Calculated properties

* ZrSi₂C₃ (Imm2): r²SCAN atomic volume 12 Å³ per atom
* Cd₂Be₂S₃Se (Amm2), at 10 GPa: optB86b-vdW calculated minimum direct band gap 1.660 eV
* defect stannite ZnGa₂Se₄: r2SCAN+rVV10 formation energy -0.8 eV/atom
* Re₃S₅Te (Cm): rVV10 DOS within ~0.4 eV of E_F 0.562 states/eV per atom, Γ-point frequency of the computational cell's topmost phonon branch 374.9 1/cm
* inverse Heusler Fe₂CoSi: PET-OMat-S (machine-learned potential) softest optical mode frequency at q = 0 (negative if unstable) 256.2 1/cm
* LiYPtSi (F-43m): LDA harmonic mean of the directional hole effective masses 0.303 m_0
* GaAl2P3 (P3m1), at 4 GPa: WC atomic volume 20 Å³ per atom
* ScCuSnS₃ (scandium copper tin sulfide) (P2₁/m), on the lattice of YCuSnS3: HSEsol calculated minimum direct band gap 2.029 eV
* B₂Al₂NAs₂P (P1): MS1 conduction-band effective mass 0.28 m_0
* intermetallic Hf₄ZrCu (P4/mmm): r²SCAN bulk resistivity at room temperature 64 micro-ohm cm
* ordered Al₀.₅Ga₀.₅N (Pmc2₁): LC-ωPBE calculated band gap E_g 9.8 eV
* YCuSi (yttrium copper silicide) (P-62m): LDA (VWN) calculated band gap E_g 0.0 eV